crystal, system, functional, remark, "reactive chemisorption energy, gas-phase reference (negative = exothermic) [eV]"
"SF₆ adsorbed on Si(100)-(2×1) with one OH and one H per dimer, all OH on the same side of the row", "coverage 0.85 per nm², reacted: split into SF4 (unbound) and 2 × F (on Si), 2 S-F bonds opened", RPBE-D3//r2SCAN+rVV10, not checked against measurements; other products may be lower, -4.05